clean Pt(111) surface, surface Pt atom (bonded to H and 9 Pt; 0.1 Å above the adsorbate-free surface's top heavy atom; one of 3 alike) beside the adsorbed product of the step H2O → OH* + H* (H2O dissociates at a bond to H), areal coverage of 0.94 per square nanometer by r2SCAN ΔSCF on r2SCAN+rVV10 geometries (remark: the program warned about the relaxation's electronic state; the product may have lower forms) -> core-level Pt 4f7/2 binding energy (from the Fermi level, calibrated to one measured line) 70.87 eV, core-level Pt 4f7/2 binding-energy shift (relative to the substrate's own line) -0.20 eV, initial-state part of the Pt 4f7/2 shift (relative to the substrate's own line) -0.41 eV, final-state (screening) part of the Pt 4f7/2 shift (relative to the substrate's own line) 0.21 eV